First-principles data

When a Zn atom (bonded to 4 O at 1.89 to 2.07 Å) in a-Ga-Zn-O (cation ratio Ga:Zn = 1:1) (defect-free, quenched sample 7) is calculated with r2SCAN with semicore states (remark: such values missed their lab check; a learned potential made the glass), the C_Q(⁶⁷Zn) is 24.2 MHz.